crystal & space group & theory & first-order pressure coefficient of the electronic gap [meV/GPa] & calculated volume deformation potential of the band gap a$_V$ [eV] & calculated slope of the minimum direct gap vs. ln(V/V$_0$) [eV] & bulk modulus [GPa] \\
\hline
CsAl(NH2)4 & P4/n & r2SCAN+rVV10 & 244 & -4.75 & -4.95 & 19.5 \\